Calculated properties

| Crystal | System | Method | Remark | Result |
|---|---|---|---|---|
| Si–O bond cleavage in SiF3-OSiH3 (a cluster model of SiO2) by OH⁻ in aqueous solution | 2 additional explicit water molecules, 1 M etchant, associative mechanism | DLPNO-CCSD(T)/CBS//B3LYP-D4 plus ωB97M-V/SMD solvation | this method missed its lab check | free energy of the pre-reaction complex with respect to the isolated reactants at 25 °C 32.5 kJ mol⁻¹; free-energy difference at 25 °C (first intermediate, an adduct, minus separated reactants) -84.4 kJ mol⁻¹; G(TS2) − ΣG(isolated reactants) for the Si–O bond-forming step at 25 °C -49.8 kJ mol⁻¹; G(INT2, adduct) − G(separated reactants) at 25 °C -48.1 kJ mol⁻¹; free-energy change from the separated reactants to the third transition state at 25 °C (breaking of the Si-O bond and transfer of 2 H) 1.0 kJ mol⁻¹; product-complex free energy at 25 °C, referenced to the free reactants -81.9 kJ mol⁻¹ |
| H3PO4-aided aqueous hydrolysis of Si-O in Si(CF3)(OH)2-OSiH3, a cluster model of a low-κ film or a silane monolayer | 3 additional explicit water molecules, 1 M etchant, associative mechanism | LC-ωPBE-D3(BJ)/SMD//B3LYP-D4 | this method missed its lab check | free energy of the pre-reaction complex with respect to the isolated reactants at 25 °C 11.6 kJ mol⁻¹; Gibbs energy of activation Δ‡G for TS1 measured from the isolated reactants (formation of the Si-O bond, 25 °C) 43.5 kJ mol⁻¹; free-energy difference at 25 °C (first intermediate, an adduct, minus separated reactants) 42.1 kJ mol⁻¹; G_rel of the 2nd TS (2 H transfers, T = 25 °C, zero at isolated reactants) 48.1 kJ mol⁻¹; G(INT2, adduct) − G(separated reactants) at 25 °C 43.0 kJ mol⁻¹; ΔG‡ for H transfer via TS3 measured from the separated reactants at 25 °C 52.8 kJ mol⁻¹ |
| cleavage of the Sc–N bond by HF in water for the ScCl2(H2O)-NHSc(OH)2(H2O) cluster model of ScN | 3 additional explicit H₂O, etchant at 1 mol L⁻¹, path starting with binding of the new group at the metal center | ωB97M-V/C-PCM//B3LYP-D4 | this method missed its lab check; includes the metal's uptake of water; the metal may hold too few waters; forms with a further bridge, which can be much lower, were left out | free energy of the pre-reaction complex with respect to the isolated reactants at 25 °C -123.4 kJ mol⁻¹; Gibbs energy of activation Δ‡G for TS1 measured from the isolated reactants (formation of the Sc-F bond, 25 °C) -104.8 kJ mol⁻¹; Gibbs free energy of the intermediate (bond intact, new non-water ligand on the metal) relative to the separated reactants at 25 °C -180.5 kJ mol⁻¹; Gibbs energy change from the separated reactants to transition state 2 (Sc–N bond scission accompanied by 2 hydrogen transfers) at 25 °C -103.8 kJ mol⁻¹; product-complex free energy at 25 °C, referenced to the free reactants -230.0 kJ mol⁻¹ |
| reaction in water in which the ClO⁻ anion oxidizes the Si–H bond of Si(OH)3-H | 1 M etchant, +3 explicit H2O, multi-step oxidation | DLPNO-CCSD(T)/CBS//B3LYP-D4 plus ωB97M-V/SMD solvation | this method missed its lab check | free energy of the pre-reaction complex with respect to the isolated reactants at 25 °C 13.5 kJ mol⁻¹; Gibbs energy of activation Δ‡G for TS1 measured from the isolated reactants (formation of the Si-O bond, 25 °C) 37.9 kJ mol⁻¹; ΔG of the adduct intermediate with respect to the separate reactants at 25 °C 32.8 kJ mol⁻¹; relative Gibbs free energy of transition state 2 vs. separated reactants, H–O bond forming, Si–H and O–Cl bonds breaking, at 25 °C 70.3 kJ mol⁻¹; product-complex free energy at 25 °C, referenced to the free reactants -425.7 kJ mol⁻¹ |
| the aqueous cleavage of the Si-O bond of Si(OSi(OH)3)(OH)2-OSi(OH)3 (a cluster model of SiO2) by water (helped by H3PO4) | 3 further explicit waters, etchant at 1 mol/L, associative path | PBE0-D3(BJ)/SMD//B3LYP-D4 | this method missed its lab check | free energy of the pre-reaction complex with respect to the isolated reactants at 25 °C -7.5 kJ mol⁻¹; ΔG of the adduct intermediate with respect to the separate reactants at 25 °C 48.9 kJ mol⁻¹; Gibbs energy change from the separated reactants to transition state 2 (Si–O bond scission accompanied by 2 hydrogen transfers) at 25 °C 66.7 kJ mol⁻¹; product-complex free energy at 25 °C, referenced to the free reactants 8.8 kJ mol⁻¹ |
| aqueous-phase HF attack that cleaves the Zr–O bond of the Zr-silicate model cluster ZrF3-OSi(OH)3 | 3 additional explicit H₂O, etchant at 1 mol L⁻¹, path starting with binding of the new group at the metal center | ωB97M-V/SMD//B3LYP-D4 | this method missed its lab check; includes the metal's uptake of water; the metal may hold too few waters; forms with a further bridge, which can be much lower, were left out | free energy of the pre-reaction complex with respect to the isolated reactants at 25 °C -67.0 kJ mol⁻¹; Gibbs free energy of the first transition state (Zr-F bond formation and H transfer) relative to the separated reactants at 25 °C -36.0 kJ mol⁻¹; Gibbs energy change at 25 °C from the separated reactants to the first intermediate (bond uncleaved, metal bearing a new group other than water) -75.9 kJ mol⁻¹; ΔG of TS2 vs. separated reactants (H transfer, 25 °C) -75.5 kJ mol⁻¹; Gibbs energy of the 2nd intermediate with respect to the infinitely separated reactants at 25 °C (bond retained, new group other than water coordinated to the metal) -79.8 kJ mol⁻¹; G(TS3, Zr-O breaking) − ΣG(isolated reactants) at 25 °C -58.7 kJ mol⁻¹ |
| NH3-mediated oxidation of the Ge-H linkage of cluster GeH2(GeH3)-H (Ge model) by H2O2 in H2O | 3 extra waters included explicitly, relative to the preassociated etchant at 1 M, single-step oxidation path | LC-ωPBE-D3(BJ)/SMD//B3LYP-D4 | this method missed its lab check | free energy of the pre-reaction complex with respect to the isolated reactants at 25 °C 26.1 kJ mol⁻¹; GTS − G_reactants (separated reactants) for forming Ge-O and H-O, breaking Ge-H and O-O and transferring H, at 25 °C 181.0 kJ mol⁻¹; product-complex free energy at 25 °C, referenced to the free reactants -331.2 kJ mol⁻¹ |
| aqueous acid hydrolysis with H3O⁺ of the Sn–O bond of SnF3–OSi(OH)3 (cluster model of Sn silicate) | 3 additional explicit water molecules, 1 M etchant, hydrolysis | r²SCAN-D4/SMD//B3LYP-D4 | this method missed its lab check; includes the metal's uptake of water; the metal may hold too few waters; forms with a further bridge, which can be much lower, were left out | free energy of the pre-reaction complex with respect to the isolated reactants at 25 °C -93.5 kJ mol⁻¹; G(TS) − ΣG(isolated reactants) for Sn–O bond cleavage at 25 °C -42.8 kJ mol⁻¹; product-complex free energy at 25 °C, referenced to the free reactants -86.8 kJ mol⁻¹ |
| the aqueous oxidation of the Si-H bond of SiH2(OH)-H by HO2⁻ | 3 further explicit waters, etchant at 1 mol/L, multistep oxidation | ωB97M-V/C-PCM//B3LYP-D4 | this method missed its lab check | free energy of the pre-reaction complex with respect to the isolated reactants at 25 °C -15.3 kJ mol⁻¹; Gibbs energy of activation Δ‡G for TS1 measured from the isolated reactants (formation of the Si-O bond, 25 °C) 15.4 kJ mol⁻¹; ΔG of the adduct intermediate with respect to the separate reactants at 25 °C -13.2 kJ mol⁻¹; second transition-state free energy at 25 °C for oxygen–hydrogen bond formation with hydrogen transfer and cleavage of the Si–H and O–O bonds, referenced to infinitely separated reactants 46.5 kJ mol⁻¹; product-complex free energy at 25 °C, referenced to the free reactants -449.1 kJ mol⁻¹ |
| aqueous cleavage of the Si-C bond of SiF3-CH2Cl (a cluster model of a low-k film, as made or after a plasma) by OH⁻ | 3 additional explicit water molecules, 1 M etchant, associative mechanism | ωB97M-V/SMD//B3LYP-D4 | this method missed its lab check | free energy of the pre-reaction complex with respect to the isolated reactants at 25 °C 31.6 kJ mol⁻¹; free-energy difference at 25 °C (first intermediate, an adduct, minus separated reactants) -70.2 kJ mol⁻¹; G(TS2) − ΣG(isolated reactants) for the Si–O bond-forming step at 25 °C -41.1 kJ mol⁻¹; G(INT2, adduct) − G(separated reactants) at 25 °C -44.5 kJ mol⁻¹; free energy of transition state 3 relative to the isolated reactants, Si-C rupture and H transfer, 25 °C 55.2 kJ mol⁻¹; product-complex free energy at 25 °C, referenced to the free reactants -173.2 kJ mol⁻¹ |
| reaction SiF3-OAl(OH)2(H2O) + OH⁻ (aqueous Si–O cleavage, Al silicate cluster model) | 3 additional explicit water molecules, 1 M etchant, associative mechanism | PBE0-D3(BJ)/SMD//B3LYP-D4 | this method missed its lab check; includes the metal's uptake of water; the metal may hold too few waters; forms with a further bridge, which can be much lower, were left out | free energy of the pre-reaction complex with respect to the isolated reactants at 25 °C -71.7 kJ mol⁻¹; Gibbs energy of activation Δ‡G for TS1 measured from the isolated reactants (formation of the Si-O bond, 25 °C) -55.9 kJ mol⁻¹; free-energy difference at 25 °C (first intermediate, an adduct, minus separated reactants) -62.9 kJ mol⁻¹; G_rel of the 2nd TS (2 H transfers, T = 25 °C, zero at isolated reactants) -51.9 kJ mol⁻¹; G(INT2, adduct) − G(separated reactants) at 25 °C -70.2 kJ mol⁻¹; ΔG‡ for H transfer via TS3 measured from the separated reactants at 25 °C -62.1 kJ mol⁻¹ |
| Si–C cleavage reaction Si(OSiH3)(OH)2–CH3 + H2O in aqueous solution (ethylenediamine-assisted, cluster model of low-k OSG) | 3 additional explicit water molecules, 1 M etchant, associative mechanism | r²SCAN-D4/SMD//B3LYP-D4 | this method missed its lab check | free energy of the pre-reaction complex with respect to the isolated reactants at 25 °C -3.3 kJ mol⁻¹; Gibbs free energy of the first transition state (Si-O bond formation and H transfer) relative to the separated reactants at 25 °C 54.0 kJ mol⁻¹; ΔG of the adduct intermediate with respect to the separate reactants at 25 °C 44.1 kJ mol⁻¹; free energy of the second transition state (Si–C bond breaking and hydrogen transfer) relative to the isolated reactants at 25 °C 137.1 kJ mol⁻¹; product-complex free energy at 25 °C, referenced to the free reactants -94.9 kJ mol⁻¹ |
| hydrolysis of the Si–O bond in the SiGe cluster model Si(GeH3)3-OH by H2O in aqueous solution | associative pathway in pure water, 3 extra explicit H2O | r²SCAN-D4/SMD//B3LYP-D4 | this method missed its lab check | free energy of the pre-reaction complex with respect to the isolated reactants at 25 °C 8.9 kJ mol⁻¹; ΔG of the adduct intermediate with respect to the separate reactants at 25 °C 72.4 kJ mol⁻¹; product-complex free energy at 25 °C, referenced to the free reactants 6.8 kJ mol⁻¹ |
| the aqueous cleavage of the Si-N bond of Si(NH2)3-NH2 (a cluster model of silicon nitride) by HF | 6 further explicit waters, etchant at 1 mol/L, associative path | LC-ωPBE-D3(BJ)/SMD//B3LYP-D4 | this method missed its lab check | free energy of the pre-reaction complex with respect to the isolated reactants at 25 °C -12.0 kJ mol⁻¹; Gibbs energy of activation Δ‡G for TS1 measured from the isolated reactants (formation of the Si-F bond, 25 °C) 11.8 kJ mol⁻¹; ΔG of the adduct intermediate with respect to the separate reactants at 25 °C -45.8 kJ mol⁻¹; ΔG_TS2 relative to the free reactants (Si-N breaking, T = 25 °C) -22.0 kJ mol⁻¹; product-complex free energy at 25 °C, referenced to the free reactants -97.6 kJ mol⁻¹ |
| aqueous cleavage of the B-O bond of BF2-OSi(OH)3 (a cluster model of borosilicate glass) by OH⁻ with N(CH3)4⁺ | microsolvated by 3 additional H2O, c(preassociated etchant) = 1 mol/L, associative path | ωB97M-V/SMD//B3LYP-D4 | this method missed its lab check | free energy of the pre-reaction complex with respect to the isolated reactants at 25 °C -28.6 kJ mol⁻¹; free-energy difference at 25 °C (first intermediate, an adduct, minus separated reactants) -120.0 kJ mol⁻¹; G_rel of the 2nd TS (3 H transfers, T = 25 °C, zero at isolated reactants) -18.1 kJ mol⁻¹; G(INT2, adduct) − G(separated reactants) at 25 °C -23.2 kJ mol⁻¹; G(TS3, B-O breaking) − ΣG(isolated reactants) at 25 °C -22.8 kJ mol⁻¹; product-complex free energy at 25 °C, referenced to the free reactants -116.5 kJ mol⁻¹ |
| the aqueous oxidation of the Si-Si bond of Si(OH)3-Si(SiH3)2GeH3 (a cluster model of SiGe) by HO2⁻ | 3 further explicit waters, etchant at 1 mol/L, multistep oxidation | PBE0-D3(BJ)/SMD//B3LYP-D4 | this method missed its lab check | free energy of the pre-reaction complex with respect to the isolated reactants at 25 °C -21.7 kJ mol⁻¹; Gibbs energy of activation Δ‡G for TS1 measured from the isolated reactants (formation of the Si-O bond, 25 °C) 23.7 kJ mol⁻¹; ΔG of the adduct intermediate with respect to the separate reactants at 25 °C -1.7 kJ mol⁻¹; ΔG‡ of TS2 measured from the separated reactants at 25 °C (Si–O formation with Si–Si and O–O scission and 2 H transfers) 18.3 kJ mol⁻¹; product-complex free energy at 25 °C, referenced to the free reactants -506.8 kJ mol⁻¹ |
| aqueous Si–Si bond cleavage in SiH2(OH)-SiH3 (a cluster model of silicon) by H2O with the assistance of H3PO4 | reactants plus 3 explicit H2O, etchant conc. 1 M, direct non-adduct route | LC-ωPBE-D3(BJ)/SMD//B3LYP-D4 | this method missed its lab check | free energy of the pre-reaction complex with respect to the isolated reactants at 25 °C 15.9 kJ mol⁻¹; Gibbs free energy of the transition state (Si–O formation, Si–Si cleavage and 3 H transfers) relative to the separated reactants at 25 °C 129.0 kJ mol⁻¹; product-complex free energy at 25 °C, referenced to the free reactants -71.3 kJ mol⁻¹ |
| the aqueous cleavage of the Si-N bond of Si(NH2)F2-N(SiH3)2 (a cluster model of silicon nitride) by HF with HCl | 3 further explicit waters, etchant at 1 mol/L, its parts already together, associative path | ωB97M-V/C-PCM//B3LYP-D4 | this method missed its lab check | free energy of the pre-reaction complex with respect to the isolated reactants at 25 °C 9.1 kJ mol⁻¹; free-energy difference at 25 °C (first intermediate, an adduct, minus separated reactants) -33.3 kJ mol⁻¹; G(TS2) − G(separated reactants) for the Si–O bond-forming and H-transfer step at 25 °C -27.5 kJ mol⁻¹; G(INT2, adduct) − G(separated reactants) at 25 °C -36.2 kJ mol⁻¹; G(INT3, adduct) − G(separated reactants) at 25 °C -89.6 kJ mol⁻¹; free energy of the H-transfer transition state TS4 relative to the isolated reactants at 25 °C -67.7 kJ mol⁻¹ |
| Ge–Si bond cleavage in Ge(SiH3)2(OH)-SiH3 (a cluster model of SiGe) by aqueous F⁻ in the presence of NH4⁺ | direct reaction with 1 M pre-associated etchant without forming an adduct, 3 extra explicit solvent waters | LC-ωPBE-D3(BJ)/SMD//B3LYP-D4 | this method missed its lab check | free energy of the pre-reaction complex with respect to the isolated reactants at 25 °C 24.8 kJ mol⁻¹; Gibbs free energy change from the separated reactants to the bond-cleaved intermediate bearing a new group on the central atom at 25 °C 150.6 kJ mol⁻¹; ΔG of TS2 vs. separated reactants (H transfer, 25 °C) 150.0 kJ mol⁻¹; product-complex free energy at 25 °C, referenced to the free reactants 34.3 kJ mol⁻¹ |
| cleavage of the Si–O bond by H3PO4 in water for the Si(OH)3-OSiH3 cluster model of SiO2 | 6 additional explicit water molecules, 1 M etchant, associative mechanism | LC-ωPBE-D3(BJ)/SMD//B3LYP-D4 | this method missed its lab check | free energy of the pre-reaction complex with respect to the isolated reactants at 25 °C 20.9 kJ mol⁻¹; Gibbs energy of activation Δ‡G for TS1 measured from the isolated reactants (formation of the Si-O bond, 25 °C) 61.5 kJ mol⁻¹; free-energy difference at 25 °C (first intermediate, an adduct, minus separated reactants) 53.3 kJ mol⁻¹; G(TS3, Si-O breaking) − ΣG(isolated reactants) at 25 °C 70.9 kJ mol⁻¹; product-complex free energy at 25 °C, referenced to the free reactants 35.0 kJ mol⁻¹ |
| the aqueous cleavage of the Si-H bond of SiH-H on an edge of a ten-atom cage cut from silicon and capped with H, as on a (100) face (a cluster model of silicon) by NH2O⁻ | 3 further explicit waters, etchant at 1 mol/L, associative path | ωB97M-V/C-PCM//B3LYP-D4 | this method missed its lab check | free energy of the pre-reaction complex with respect to the isolated reactants at 25 °C 36.5 kJ mol⁻¹; ΔG of the adduct intermediate with respect to the separate reactants at 25 °C -2.9 kJ mol⁻¹; ΔG‡ of TS2 (Si–H scission with H transfer, 25 °C) measured from the separated reactants 65.8 kJ mol⁻¹; product-complex free energy at 25 °C, referenced to the free reactants -64.9 kJ mol⁻¹ |
| aqueous oxidation of the Si-H bond of Si(OH)-H on an edge of a ten-atom cage cut from silicon and capped with H, as on a (100) face (a cluster model of silicon) by ClO⁻ | 1 M etchant, +3 explicit H2O, multi-step oxidation | ωB97M-V/C-PCM//B3LYP-D4 | this method missed its lab check | free energy of the pre-reaction complex with respect to the isolated reactants at 25 °C 17.9 kJ mol⁻¹; Gibbs energy of activation Δ‡G for TS1 measured from the isolated reactants (formation of the Si-O bond, 25 °C) 27.6 kJ mol⁻¹; ΔG of the adduct intermediate with respect to the separate reactants at 25 °C 16.9 kJ mol⁻¹; relative Gibbs free energy of transition state 2 vs. separated reactants, H–O bond forming, Si–H and O–Cl bonds breaking, at 25 °C 66.5 kJ mol⁻¹; product-complex free energy at 25 °C, referenced to the free reactants -411.2 kJ mol⁻¹ |
| the aqueous oxidation of the Si-Si bond of SiHF2-SiH3 (a cluster model of silicon) by H2SO5 | 3 further explicit waters, etchant at 1 mol/L, its parts already together, multistep oxidation | r²SCAN-D4/SMD//B3LYP-D4 | this method missed its lab check | free energy of the pre-reaction complex with respect to the isolated reactants at 25 °C 26.5 kJ mol⁻¹; ΔG of the adduct intermediate with respect to the separate reactants at 25 °C 39.0 kJ mol⁻¹; ΔG‡ of TS2 for Si–O formation with Si–Si cleavage, O–O cleavage and H transfer at 25 °C, measured from the separated reactants 35.9 kJ mol⁻¹; product-complex free energy at 25 °C, referenced to the free reactants -514.8 kJ mol⁻¹ |
| aqueous-phase Si–O bond scission by HF + H3O⁺ in the SiGe model cluster Si(GeH3)3-OH | microsolvated by 3 additional H2O, c(preassociated etchant) = 1 mol/L, associative path | ωB97M-V/C-PCM//B3LYP-D4 | this method missed its lab check | free energy of the pre-reaction complex with respect to the isolated reactants at 25 °C 31.8 kJ mol⁻¹; Gibbs free energy of the first transition state (Si-F bond formation and H transfer) relative to the separated reactants at 25 °C 50.9 kJ mol⁻¹; ΔG of the adduct intermediate with respect to the separate reactants at 25 °C 56.1 kJ mol⁻¹; product-complex free energy at 25 °C, referenced to the free reactants 5.7 kJ mol⁻¹ |
| the aqueous cleavage of the Ge-O bond of Ge(OH)3-OGe(OH)3 (a cluster model of GeO2) by OH⁻ | 4 further explicit waters, etchant at 1 mol/L, associative path | r²SCAN-D4/SMD//B3LYP-D4 | this method missed its lab check | free energy of the pre-reaction complex with respect to the isolated reactants at 25 °C -36.1 kJ mol⁻¹; Gibbs free energy of the first transition state (Ge-O bond formation and H transfer) relative to the separated reactants at 25 °C -25.6 kJ mol⁻¹; ΔG of the adduct intermediate with respect to the separate reactants at 25 °C -40.8 kJ mol⁻¹; ΔG_TS2 relative to the free reactants (Ge-O breaking, T = 25 °C) -9.8 kJ mol⁻¹; product-complex free energy at 25 °C, referenced to the free reactants -36.4 kJ mol⁻¹ |
| the aqueous cleavage of the Si-C bond of Si(OH)3-CH3 (a cluster model of a low-k organosilicate) by F⁻ | 4 further explicit waters, etchant at 1 mol/L, associative path | LC-ωPBE-D3(BJ)/SMD//B3LYP-D4 | this method missed its lab check | free energy of the pre-reaction complex with respect to the isolated reactants at 25 °C 17.5 kJ mol⁻¹; Gibbs energy of activation Δ‡G for TS1 measured from the isolated reactants (formation of the Si-F bond, 25 °C) 59.1 kJ mol⁻¹; ΔG of the adduct intermediate with respect to the separate reactants at 25 °C 46.2 kJ mol⁻¹; free energy of the second transition state (Si–C bond breaking and hydrogen transfer) relative to the isolated reactants at 25 °C 173.6 kJ mol⁻¹; product-complex free energy at 25 °C, referenced to the free reactants -59.3 kJ mol⁻¹ |
| Ge-H cleavage, Ge(GeH3)3-H cluster for Ge, HF2⁻ with NH4⁺, aqueous | direct reaction with 1 M pre-associated etchant without forming an adduct, 3 extra explicit solvent waters | PBE0-D3(BJ)/SMD//B3LYP-D4 | this method missed its lab check | free energy of the pre-reaction complex with respect to the isolated reactants at 25 °C 18.2 kJ mol⁻¹; ΔG‡ vs. separated reactants (Ge–F formation, Ge–H cleavage, H transfer, 25 °C) 132.7 kJ mol⁻¹; product-complex free energy at 25 °C, referenced to the free reactants 33.5 kJ mol⁻¹ |
| the aqueous cleavage of the Si-O bond of Si(OH)3-OC(O)CH3 (a cluster model of deposited SiO2) by F⁻ | 3 further explicit waters, etchant at 1 mol/L, associative path | PBE0-D3(BJ)/SMD//B3LYP-D4 | this method missed its lab check | free energy of the pre-reaction complex with respect to the isolated reactants at 25 °C 1.8 kJ mol⁻¹; Gibbs energy of activation Δ‡G for TS1 measured from the isolated reactants (formation of the Si-F bond, 25 °C) 32.2 kJ mol⁻¹; ΔG of the adduct intermediate with respect to the separate reactants at 25 °C -7.7 kJ mol⁻¹; ΔG_TS2 relative to the free reactants (Si-O breaking, T = 25 °C) -3.5 kJ mol⁻¹; product-complex free energy at 25 °C, referenced to the free reactants -30.1 kJ mol⁻¹ |
| the aqueous cleavage of the Si-Ge bond of Si(GeH3)(OH)2-GeH3 (a cluster model of SiGe) by HF | 1 further explicit water, etchant at 1 mol/L, associative path | r²SCAN-D4/SMD//B3LYP-D4 | this method missed its lab check | free energy of the pre-reaction complex with respect to the isolated reactants at 25 °C 16.0 kJ mol⁻¹; G(TS1) − ΣG(isolated reactants) at 25 °C (Si–F bond formation and 2 H transfers) 72.4 kJ mol⁻¹; ΔG of the adduct intermediate with respect to the separate reactants at 25 °C 50.9 kJ mol⁻¹; free-energy change from the separated reactants to the second transition state (Si–Ge bond scission accompanied by hydrogen transfer) at 25 °C 67.4 kJ mol⁻¹; product-complex free energy at 25 °C, referenced to the free reactants -100.8 kJ mol⁻¹ |
| aqueous-phase H3PO4 attack that cleaves the Sc–O bond of the Sc-silicate model cluster Sc(OH)2(H2O)-OSi(OH)3 | 3 additional explicit H₂O, etchant at 1 mol L⁻¹, path starting with binding of the new group at the metal center | r²SCAN-D4/SMD//B3LYP-D4 | this method missed its lab check; includes the metal's uptake of water; the metal may hold too few waters; forms with a further bridge, which can be much lower, were left out | free energy of the pre-reaction complex with respect to the isolated reactants at 25 °C -92.3 kJ mol⁻¹; Gibbs energy of activation Δ‡G for TS1 measured from the isolated reactants (formation of the Sc-O bond, 25 °C) -70.1 kJ mol⁻¹; Gibbs energy change at 25 °C from the separated reactants to the first intermediate (bond uncleaved, metal bearing a new group other than water) -122.1 kJ mol⁻¹; ΔG of TS2 vs. separated reactants (H transfer, 25 °C) -88.7 kJ mol⁻¹; Gibbs energy of the 2nd intermediate with respect to the infinitely separated reactants at 25 °C (bond retained, new group other than water coordinated to the metal) -89.0 kJ mol⁻¹; G(TS3, Sc-O breaking) − ΣG(isolated reactants) at 25 °C -76.1 kJ mol⁻¹ |
| Ti–O bond cleavage by F⁻ in the titanium silicate cluster model TiF3-OSi(OH)3 in aqueous solution | 3 additional explicit H₂O, etchant at 1 mol L⁻¹, path starting with binding of the new group at the metal center | r²SCAN-D4/SMD//B3LYP-D4 | this method missed its lab check; includes the metal's uptake of water; the metal may hold too few waters; forms with a further bridge, which can be much lower, were left out | free energy of the pre-reaction complex with respect to the isolated reactants at 25 °C -65.9 kJ mol⁻¹; G(TS1) − ΣG(isolated reactants) at 25 °C (Ti–F bond formation and 2 H transfers) -29.7 kJ mol⁻¹; Gibbs free energy of the intermediate (bond intact, new non-water ligand on the metal) relative to the separated reactants at 25 °C -65.1 kJ mol⁻¹; product-complex free energy at 25 °C, referenced to the free reactants -68.6 kJ mol⁻¹ |
| aqueous cleavage of the Si-H bond of Si(OSiH3)(SiH3)2-H (a cluster model of silicon's native oxide) by F⁻ with NH4⁺ | microsolvated by 3 additional H2O, c(preassociated etchant) = 1 mol/L, associative path | LC-ωPBE-D3(BJ)/SMD//B3LYP-D4 | this method missed its lab check | free energy of the pre-reaction complex with respect to the isolated reactants at 25 °C 18.1 kJ mol⁻¹; ΔG of the adduct intermediate with respect to the separate reactants at 25 °C 32.2 kJ mol⁻¹; ΔG‡ of TS2 (Si–H scission with H transfer, 25 °C) measured from the separated reactants 79.5 kJ mol⁻¹; product-complex free energy at 25 °C, referenced to the free reactants -38.8 kJ mol⁻¹ |